First-principles data

r2SCAN run on Li4AsN3 (Ibca, orthorhombic) finished: magnetic moment per atom = 0.00 μB/atom
r2SCAN+U run on Ti2Y2CaO7 (Cm, monoclinic) finished: theoretical bandgap energy = 1.30 eV
r2SCAN+rVV10 run on Ni2SbP (Pbcm, orthorhombic) finished: theoretical bandgap energy = 0.00 eV
r2SCAN run on SrKAs (P4/nmm, tetragonal) finished: mean atomic volume = 38.1 A^3/atom
r2SCAN+rVV10 run on MnRh3Sb4 (Pmna) finished: ΔE_f = -0.45 eV atom⁻¹
r2SCAN+U run on AgCo(SeO3)2 (P21/c) finished: ΔE_f = -0.88 eV atom⁻¹
r2SCAN run on MnHfCa2C2N2 (P6_3/mmc, hexagonal) finished: ΔE_f = -0.95 eV atom⁻¹
r2SCAN run on Mn6Si2B (P-62m) finished: magnetic moment per atom = 1.96 μB/atom
r2SCAN run on Be2Pd2CoLi (P4/mmm, tetragonal) finished: density ρ = 7.51 g/cm3, cohesive energy E_c = 4.06 eV atom⁻¹, DOS at E_F = 0.271 per eV per atom
r2SCAN run on In2CaO2 (Ibam, orthorhombic) finished: density ρ = 5.15 g/cm3, signed distance to the hull of all other phases (positive above) = 249 meV atom⁻¹, cohesive energy E_c = 4.18 eV atom⁻¹, DOS at E_F = 0.10 per eV per atom
r2SCAN+rVV10 run on AlScPdTe5 (C2/m, monoclinic), spin polarization neglected finished: ΔE_f = -0.73 eV atom⁻¹
r2SCAN+U run on Al3MoO6 (Pna21) finished: largest site-resolved magnetic moment = 1.75 μ_B, net magnetization = 0.00 T, energy of the lowest non-ferromagnetic order relative to the ferromagnetic state = -6 meV per magnetic atom
r2SCAN run on AlGaLa (P3m1, trigonal) finished: magnetic moment per atom = 0.00 μB/atom
HSE06+D3 run on Cu2GeO4 (I4_1/a, tetragonal) finished: theoretical bandgap energy = 3.55 eV
r2SCAN run on Co2Lu3Si3 (Cmcm, orthorhombic) finished: largest site-resolved magnetic moment = 0.99 μ_B, net magnetization = 0.00 T, magnitude of the spin polarization at the Fermi level = 0.00 %, energy of the lowest non-ferromagnetic order relative to the ferromagnetic state = -4.9 meV per magnetic atom
spin-polarised G₀W₀@HSE06 (with r2SCAN+U's spin-orbit coupling added) run on NiSb2O6 (P42/mnm), start: HSE06 finished: E_g (HSE06+G0W0+SOC) = 3.53 eV, energy separation between spin-up and spin-down conduction band minima from one-shot GW on HSE06 with spin-orbit interaction = 0.00 eV, energy of the lowest unoccupied d state above the CBM (G0W0 on HSE06, with SOC) = 3.26 eV
r2SCAN run on Gd2Sr2O5 (Pbam, orthorhombic) (remark: the magnetic order is undecided) finished: largest site-resolved magnetic moment = 6.86 μ_B, energy of the lowest non-ferromagnetic order relative to the ferromagnetic state = -3 meV per magnetic atom
r2SCAN run on Fe8Mn3Th3B4 (P6/mmm, hexagonal) (remark: the magnetic order is undecided) finished: magnetic moment per atom = 1.27 μB/atom
r2SCAN run on CeLiO2 (P4/mmm, tetragonal) finished: mean atomic volume = 12.0 A^3/atom
r2SCAN+rVV10 run on GaMnMg2LaP4 (P2_1/c, monoclinic) finished: ΔE_f = -0.81 eV atom⁻¹
r2SCAN+rVV10 run on CdNdFrPo2Te (Cmcm, orthorhombic), (010) surface plane (remark: may be polar) finished: γ_surf = 0.40 J/m²
r2SCAN run on CoV2Hf (R3m, rhombohedral) finished: ΔE_f = -0.19 eV atom⁻¹
r2SCAN run on FeYGeSi (Cmcm, orthorhombic), (150) surface plane finished: workfunction = 4.04 eV
r2SCAN run on Ti2AlN3 (P-3m1, trigonal) finished: ΔE_f = -1.48 eV atom⁻¹